## monoclinic HfO2 (P21/c), La on Hf's site next to interstitial Li, charge 0, atom: O with 1 Li at 1.97 Å, 2 Hf at 2.00 to 2.09 Å, 1 La at 2.28 Å and 1 O at 2.56 Å, 2.0 Å from the defect
r²SCAN results
Bader charge of O (ground state): -1.33 e
change in the Bader charge of O (from the perfect crystal): -0.04 e